[r²SCAN+D4] 2H-WSeS (P63mc): exfoliation energy = 21.8 meV/Å²
[r²SCAN+U] V₂Li₃O₅ (#15): density = 3.99 g/cm³, formation energy with respect to competing phases = 42 meV atom⁻¹
[r²SCAN+rVV10] RbTe (#55): enthalpy of formation = -1.03 eV per atom
[DFT (r2SCAN)] RuCrBa₂O₆ (#166): maximum on-site magnetic moment = 2.06 Bohr magnetons, μ_0M_s = 0.00 T, magnetic energy difference ΔE = E_other − E_FM (lowest-energy other order) = -286 meV per magnetic atom
[DFT (r2SCAN)] Sc₄Ba₃O₉ (#148): computed energy gap = 4.14 eV
[DFT (PBE)] Ta3Co2SiB2 (Cmcm): enthalpy of formation = -0.63 eV per atom
[r²SCAN+U+rVV10] NiCo(OH)6 (P1): enthalpy of formation = -1.06 eV per atom
[DFT (r2SCAN)] WFeCo4Ga2 (I41/amd): magnetic moment per atom = 1.00 μB/atom
[DFT (r2SCAN)] cubic perovskite Rh₃ScB: magnetic moment per atom = 0.00 μB/atom
[DFT (r2SCAN)] AlPtTi (#194): density = 9.75 g/cm³, formation energy with respect to competing phases = 10 meV atom⁻¹, cohesive energy of the solid = 5.64 eV per atom, N(E_F) = 0.51 per eV per atom
[DFT (PBE)] LiBe₂BO₃F₂ (#1): volume per atom = 12.8 A^3/atom
[DFT (r2SCAN)] CaSrSiO₄ (#62): density = 3.58 g/cm³, cohesive energy of the solid = 6.10 eV per atom [observed: CaSrSiO4 (α'L, Pna21): density 3.946 g/cm³ (X-ray density)]